Q: What does SevenNet-0 (machine-learned potential) give for Hg2 Mg2 Se1 Te3 (Pm)?
A: The compression modulus is 37 GPa.

Q: What does MACE-MPA-0+D3(BJ) (machine-learned potential) give for Ca1 Hf2 O6 Sr1 (P4/mmm)?
A: The compression modulus is 173 GPa.